DFT results

C3NZr4 (space group Cmmm) by DFT (r2SCAN) => ρ_calc 6.716 g cm⁻³, ⟨dNN⟩ 2.338 Å, a-axis length 6.623 Å, lattice constant b 9.360 Å, length of lattice vector c 3.310 Å, Zr-site bond length averaged over the 6 nearest neighbours 2.341 Å
Al2As3Ga2Sb (space group Amm2) by MVS => CBM effective mass 0.16 mₑ
TlPF6 (space group R-3) by DFT (r2SCAN) => hole conductivity effective mass (directional harmonic mean) 2.881 mₑ
TiAu5 (space group Cmmm) by EAM (force field) => lowest optical phonon frequency at Γ (imaginary shown as negative) 65.75 cm⁻¹
Rb2HfCl4Br2 (space group I4/mmm) by hybrid DFT (HSE06) => theoretical bandgap 4.96 eV
MnPt5 (space group Cmmm), +2% biaxial strain parallel to (010), zero out-of-plane strain by DFT-PBEsol (remark: without LO-TO splitting) => top zone-centre optical mode 202 cm⁻¹
Al2Mo5Rh (space group P-4m2) by DFT (r2SCAN) => volume 15.0 Å^3/atom
CdSe2Te2Zn3 (space group P3m1) by PBEsol+D3 (remark: doubtful: it includes the strain energy of another functional's geometry) => E_f -0.42 eV per atom